DFT results

cubic BaTiO3(2 1 1) in Pm-3m, no. 221
functional: r²SCAN
ionization energy: 6.15 eV

tetragonal BaZnSbP(1 0 2) in P4/nmm, no. 129
functional: r²SCAN+rVV10
ionization energy: 3.61 eV

rhombohedral NiSnO3(11-20) in R3c, no. 161
functional: r²SCAN+U
ionization energy: 6.83 eV

trigonal Ba2Ge3O8(0001) in P-3, no. 147
functional: r²SCAN
ionization energy: 4.52 eV